Calculated properties

formula, space group, case, theory, remark, electron effective mass m* [m0], measured
ordered Ge0.25Si0.75O2, Cmmm, +3% isotropic strain within the (001) plane, PBE, -, 0.39, -
KNaSbNbO6, F-43m, -, PBEsol, -, 0.35, -
As2Sb2S3Te3, Cm, -, LDA, doubtful: the gap is so narrow that the bands may be inverted, 0.14, -
hexagonal BN, -, under uniaxial strain of -2% in the [11-20] direction, rev-vdW-DF2, -, 0.53, -
Zn8S5Se3, P3m1, -, PBEsol, -, 0.14, -
LiInSe2, R-3m, -, revTPSS, -, 0.36, -
anatase HfO2, I41/amd, +0.5% isotropic strain within the (001) plane, LDA, -, 0.58, -
3C-SiC, -, -3% isotropic strain within the (111) plane, PBE+D3, -, 0.29, "unstrained SiC (zincblende, F-43m): electron mass = 0.31 m_e"
KScF4, I-4m2, -, revPBE, -, 2.08, -
SnPN3, Amm2, -, r2SCAN, -, 0.51, -
RbKCa2F6, Fm-3m, under uniaxial strain of +1% in the [001] direction, r2SCAN+D4, -, 0.54, -
ZnSn3O4, P4mm, under an applied pressure of 2 GPa, LDA, doubtful, 0.37, -
CdSc2O4, Fd-3m, -, LDA, -, 0.35, -
Mo3WSe8, Imm2, -, r2SCAN+rVV10, doubtful, 0.58, -
ordered Hg0.25Zn0.75S, P3m1, +0.75% isotropic strain within the (0001) plane, LDA, -, 0.10, -
Hf2ZrGeO8, P2/m, -, PBEsol, -, 0.55, -
In2GaAlP4, I-4, -, AM05, doubtful, 0.17, -
InGa3Al2P6, Pm, -, PBEsol, doubtful, 0.30, -
SrGeO3, R32, at 10 GPa, PBE, -, 0.37, -
β-Mg2P2O7, -, -, PBEsol, -, 0.46, -
alpha-quartz SiO2, P3221, at 3 GPa, GLLB-SC, -, 0.52, "SiO2 (amorphous): electron mass = 0.5 m_e (film, tunnelling effective mass, thermally grown thin oxide, Fowler-Nordheim tunnelling)"
GaScAl2O6, R3, +1.6% biaxial strain in the (11-20) plane, PBEsol, -, 0.41, -
Y2ScInN4, P2/m, "-2.4% biaxial strain in (001), no Poisson relaxation", LDA, -, 0.22, -
ordered Ga0.5Al0.5As, P3m1, under an applied pressure of 1 GPa, PBE+D4, -, 0.06, -
InAlN2, P3m1, on the lattice of GaAlN2, PBEsol, -, 0.21, -
SnSi2O6, C222, under an applied pressure of 10 GPa, PBE, -, 0.63, -
Mo4S5Se3, Cm, -, PBE+D3(BJ), doubtful, 0.55, -
InAl2GaSe6, -, 2D sheet, optB88-vdW, -, 0.39, -
Mg4SnZnO6, P2/m, under an applied pressure of 4 GPa, PBEsol, -, 0.51, -
MgCdZn2O4, P3m1, -, PBEsol, -, 0.14, -
ScIn3O6, R3, -, PBE+U, -, 0.27, -
rock-salt RbCl, Fm-3m, -, LDA, -, 0.38, "electron mass = 1.03 m_e (polaron mass, cyclotron resonance)"